## Fe₂Ba₃O₅Te (P4/mmm)
DFT (r2SCAN) results
⟨V_Bader⟩(Ba): 23.2 Å³
⟨V_Bader⟩(Fe): 9.2 Å³
⟨V_Bader⟩(O): 13.2 Å³
⟨V_Bader⟩(Te): 42.5 Å³

## Ti3Ir2Cu (Cmmm)
DFT (r2SCAN) results
⟨V_Bader⟩(Ti): 9.4 Å³
⟨V_Bader⟩(Ir): 21.9 Å³
⟨V_Bader⟩(Cu): 15.6 Å³

## BaSnF4 (R-3m)
DFT (r2SCAN) results
⟨V_Bader⟩(Ba): 23.7 Å³
⟨V_Bader⟩(Sn): 19.9 Å³
⟨V_Bader⟩(F): 15.7 Å³

## Zr₃Se (P4₂/n)
DFT (r2SCAN) results
⟨V_Bader⟩(Zr): 19.7 Å³
⟨V_Bader⟩(Se): 23.3 Å³

## MnMoTaTi (F-43m)
DFT (r2SCAN) results
⟨V_Bader⟩(Ti): 10.2 Å³
⟨V_Bader⟩(Ta): 16.9 Å³
⟨V_Bader⟩(Mo): 19.6 Å³
⟨V_Bader⟩(Mn): 15.2 Å³

## AmS₂O₉ (P-1)
DFT (r2SCAN) results
⟨V_Bader⟩(Am): 14.3 Å³
⟨V_Bader⟩(S): 3.8 Å³
⟨V_Bader⟩(O): 15.8 Å³

## Y3CBi (Pm-3m)
DFT (r2SCAN) results
⟨V_Bader⟩(Y): 17.5 Å³
⟨V_Bader⟩(C): 19.8 Å³
⟨V_Bader⟩(Bi): 46.5 Å³

## BiAlAu₅ (P4/mmm)
DFT (r2SCAN) results
⟨V_Bader⟩(Au): 21.1 Å³
⟨V_Bader⟩(Al): 7.9 Å³
⟨V_Bader⟩(Bi): 26.7 Å³

## C₆H₅FeO₅S (C2/c)
r2SCAN+rVV10 results
⟨V_Bader⟩(Fe): 9.7 Å³
⟨V_Bader⟩(H): 6.0 Å³
⟨V_Bader⟩(C): 8.9 Å³
⟨V_Bader⟩(O): 18.5 Å³
⟨V_Bader⟩(S): 22.0 Å³

## La2Ni4ZnSb3 (P-4m2)
DFT (r2SCAN) results
⟨V_Bader⟩(La): 21.7 Å³
⟨V_Bader⟩(Ni): 15.4 Å³
⟨V_Bader⟩(Zn): 15.9 Å³
⟨V_Bader⟩(Sb): 24.1 Å³

## C3H2F3N3S (P21/c)
r2SCAN+rVV10 results
⟨V_Bader⟩(C): 5.9 Å³
⟨V_Bader⟩(H): 2.6 Å³
⟨V_Bader⟩(N): 14.8 Å³
⟨V_Bader⟩(S): 25.9 Å³
⟨V_Bader⟩(F): 15.2 Å³

## double perovskite OsLuBa₂O₆
DFT (r2SCAN) results
⟨V_Bader⟩(Ba): 22.1 Å³
⟨V_Bader⟩(Lu): 11.2 Å³
⟨V_Bader⟩(Os): 10.5 Å³
⟨V_Bader⟩(O): 12.8 Å³

## Al₂Ag₇Sr₃ (R-3m)
DFT (r2SCAN) results
⟨V_Bader⟩(Sr): 20.2 Å³
⟨V_Bader⟩(Ag): 25.5 Å³
⟨V_Bader⟩(Al): 13.9 Å³

## ZnCuSc (Amm2)
DFT (r2SCAN) results
⟨V_Bader⟩(Sc): 12.0 Å³
⟨V_Bader⟩(Cu): 17.3 Å³
⟨V_Bader⟩(Zn): 17.4 Å³

## NiCuSe₄ (P2₁/c)
DFT (r2SCAN) results
⟨V_Bader⟩(Cu): 12.1 Å³
⟨V_Bader⟩(Ni): 11.6 Å³
⟨V_Bader⟩(Se): 22.0 Å³

## Ta₆Mn₂Zn₃O₂₀ (P1)
r2SCAN+U results
⟨V_Bader⟩(Zn): 9.8 Å³
⟨V_Bader⟩(Mn): 10.2 Å³
⟨V_Bader⟩(Ta): 9.0 Å³
⟨V_Bader⟩(O): 13.3 Å³

## TiFe2Ni9 (P4/mmm)
DFT (r2SCAN) results
⟨V_Bader⟩(Ti): 8.8 Å³
⟨V_Bader⟩(Fe): 10.1 Å³
⟨V_Bader⟩(Ni): 11.5 Å³

## NaFrH₂ (P4/nmm)
DFT (r2SCAN) results
⟨V_Bader⟩(Fr): 45.6 Å³
⟨V_Bader⟩(Na): 10.2 Å³
⟨V_Bader⟩(H): 18.9 Å³

## AlNb₂Sb₃ (P-4m2)
DFT (r2SCAN) results
⟨V_Bader⟩(Nb): 16.8 Å³
⟨V_Bader⟩(Al): 11.0 Å³
⟨V_Bader⟩(Sb): 26.1 Å³

## Pt₃Cr₅ (Cmmm)
DFT (r2SCAN) results
⟨V_Bader⟩(Cr): 11.0 Å³
⟨V_Bader⟩(Pt): 19.8 Å³

## Bi₃Sn (Pmm2)
r2SCAN+rVV10 results
⟨V_Bader⟩(Sn): 30.7 Å³
⟨V_Bader⟩(Bi): 34.2 Å³

## Chevrel-phase Mo₆NdSe₈
DFT (r2SCAN) results
⟨V_Bader⟩(Nd): 20.4 Å³
⟨V_Bader⟩(Mo): 14.2 Å³
⟨V_Bader⟩(Se): 26.2 Å³

## La3BiO (Pm-3m)
r2SCAN+rVV10 results
⟨V_Bader⟩(La): 24.8 Å³
⟨V_Bader⟩(Bi): 42.0 Å³
⟨V_Bader⟩(O): 12.0 Å³

## Ti6Ir7Al16 (Fm-3m)
DFT (r2SCAN) results
⟨V_Bader⟩(Ti): 12.3 Å³
⟨V_Bader⟩(Ir): 36.3 Å³
⟨V_Bader⟩(Al): 7.1 Å³

## Mn₃MoV₂ (P4/mmm)
DFT (r2SCAN) results
⟨V_Bader⟩(V): 11.5 Å³
⟨V_Bader⟩(Mo): 16.4 Å³
⟨V_Bader⟩(Mn): 13.9 Å³

## Ac₃YK₄O₈ (R-3m)
DFT (r2SCAN) results
⟨V_Bader⟩(K): 20.3 Å³
⟨V_Bader⟩(Y): 13.6 Å³
⟨V_Bader⟩(Ac): 22.4 Å³
⟨V_Bader⟩(O): 17.9 Å³

## LiKSO₄ (Pna2₁)
DFT (r2SCAN) results
⟨V_Bader⟩(K): 19.9 Å³
⟨V_Bader⟩(Li): 3.0 Å³
⟨V_Bader⟩(S): 3.5 Å³
⟨V_Bader⟩(O): 17.1 Å³

## ordered AgI₀.₂₅Cl₀.₇₅ (I-42m)
r2SCAN+rVV10 results
⟨V_Bader⟩(Ag): 24.2 Å³
⟨V_Bader⟩(I): 42.7 Å³
⟨V_Bader⟩(Cl): 28.3 Å³

## SnAuF (C2)
DFT (r2SCAN) results
⟨V_Bader⟩(Au): 24.8 Å³
⟨V_Bader⟩(Sn): 19.1 Å³
⟨V_Bader⟩(F): 15.0 Å³

## Ga₉In₂Zn (P4/mmm)
DFT (r2SCAN) results
⟨V_Bader⟩(Zn): 14.9 Å³
⟨V_Bader⟩(In): 24.1 Å³
⟨V_Bader⟩(Ga): 18.9 Å³

## Cu₂Ni₂Ti (Immm)
DFT (r2SCAN) results
⟨V_Bader⟩(Ti): 9.2 Å³
⟨V_Bader⟩(Ni): 13.4 Å³
⟨V_Bader⟩(Cu): 11.8 Å³

## Al₂Ca₃Ge₂ (Immm)
DFT (r2SCAN) results
⟨V_Bader⟩(Ca): 15.6 Å³
⟨V_Bader⟩(Al): 18.5 Å³
⟨V_Bader⟩(Ge): 42.7 Å³